Simulation summary

[vdW-DF2] YInSnMoS8 (space group #119), pressure: 4.5 GPa: volume = 26.1 Å³ per atom
[PBE+D3(BJ)] HfZrCl8 (space group P2), at 8 GPa: volume = 21.1 Å³ per atom
[PBE] RbKCl2 (space group #123), uniaxial [100] strain of +1%: volume = 35.3 Å³ per atom
[PBEsol] Co2Ni3Cu3 (space group P4mm): volume = 10.7 Å³ per atom
[PBE] Ga2AlSb3 (space group #44): volume = 30.1 Å³ per atom
[PBE] Te2MoO9 (space group #164): volume = 13.8 Å³ per atom
[SevenNet-l3i5 (machine-learned potential)] Sn2Si3C2Ge3 (space group #160), +1.2% (0001) biaxial strain (remark: doubtful: it relaxed to a cell whose proportions differ from the given one's by over 8%): volume = 19.4 Å³ per atom
[LDA] PbSnPSb (space group R3m): volume = 31.3 Å³ per atom